| Formula | Space group | Theory | Remark | Theoretical electron–hole binding energy counted in the optical gap E_opt [eV] |
|---|---|---|---|---|
| MgBe₂P₂ | P3̄m1, trigonal | the Wannier-Mott model (on r2SCAN's masses and permittivity) | by the Wannier-Mott model | 0.04 |
| NaLiSi₂C₄ | P3m1, trigonal | the Wannier-Mott model (on r2SCAN's masses and permittivity) | by the Wannier-Mott model | 0.08 |